We ran r²SCAN+rVV10 on CsCmSiS4 (#62) and found that its formation enthalpy is -1.6 eV atom⁻¹.

When Ti6TaIn5 (#65) is calculated with r2SCAN, the 5p-projected electron count per In site in the occupied bands is 2.5 and the In 5p-band center vs. EF (occupied states) is -2.97 eV.